When Ag6Br5F (P3m1) is calculated with hybrid DFT (HSE06), the calculated minimum direct band gap is 1.75 eV and the calculated Eg^SOC is 1.70 eV.
When La3Au2N (Cmcm) is calculated with DFT (r2SCAN), the shear modulus is 15.5 GPa, the elastic modulus is 43.2 GPa, the Poisson's ratio σ is 0.39, the ρ_calc is 8.72 g/cm³, the bulk modulus (K) is 65.3 GPa and the A^U is 3.1.